Simulation summary

Q: What does PBEsol give for Re₃B (Cmcm, no. 63)?
A: The energy of formation is -0.21 eV/atom.